{"formula": "Sc2AlInO6", "sg": "Cm, #8", "xc": "PBEsol", "remark": "doubtful: it includes the strain energy of another functional's geometry", "energy of mixing ΔE_mix (reference states: ScAlO3 and ScInO3, both in space group C2/m) [meV/atom]": 45.87}